DFT results

| crystal | space group | theory | average volume per atom [Å3/atom] |
|---|---|---|---|
| Sr2In3 | #64 | r2SCAN | 32.6 |
| SrCo2In5 | #71 | r2SCAN | 22.7 |
| Gd5Ge3O | #193 | r2SCAN | 22.3 |
| LaPt4Bi12 | #204 | r2SCAN+rVV10 | 28.7 |
| Nb2V3Rh | #194 | r2SCAN | 15.1 |
| Hf4RhGa3 | #25 | r2SCAN | 18.4 |
| YMg2Ga6 | #191 | r2SCAN | 18.9 |
| Hf3Ni6P5 | #59 | r2SCAN | 12.9 |
| KPbInBr6 | #163 | r2SCAN+rVV10 | 35.4 |
| Nb2Pd8Ge | #71 | r2SCAN | 15.7 |
| BaAg2GaS4 | #23 | r2SCAN | 23.0 |
| MgW4O12 | #111 | r2SCAN+U | 12.6 |
| Rb2MgU2S6 | #12 | r2SCAN+rVV10 | 28.6 |
| HfW2Mn9 | #166 | r2SCAN | 13.7 |
| YTiMnGe2 | I-4m2 | r2SCAN | 18.5 |
| NiRh3B3 | #148 | r2SCAN | 10.3 |
| SrIrPtAl2 | #129 | r2SCAN | 19.3 |
| Sc3Rh4In | R-3m | r2SCAN | 16.4 |
| MnTiS4 | #10 | r2SCAN+rVV10 | 19.2 |
| Pt2NiGe | #140 | r2SCAN | 14.0 |
| CsKP | #164 | r2SCAN+rVV10 | 48.1 |
| Sr2SnSi2 | #65 | r2SCAN | 27.1 |
| Tl3MoF6 | R-3m | r2SCAN+U | 18.8 |
| Mn2Au4Zn3 | #12 | r2SCAN | 15.9 |